First-principles data

At the DFT (LDA) level, wurtzite AlN alloyed with Mg and Si at 16.7% and 16.7% of the cation sites, respectively ((0001)-oriented film at -2% biaxial strain, single Al$_{32}$Mg$_{8}$Si$_{8}$N$_{48}$ special quasirandom structure) (remark: not checked against measurements) shows a static permittivity perpendicular to c (at fixed strain) of 8.10 and a static permittivity along c (at fixed strain) of 9.44.

At the DFT-PBEsol level, wurtzite GaN alloyed with Be and Ti at 4.17% and 4.17% of the cation sites, respectively (stress-free, Ga$_{44}$Be$_{2}$Ti$_{2}$N$_{48}$ SQS supercell, one configuration) (remark: not checked against measurements) shows a static permittivity perpendicular to c (at fixed strain) of 10.52 and a static permittivity along c (at fixed strain) of 11.84.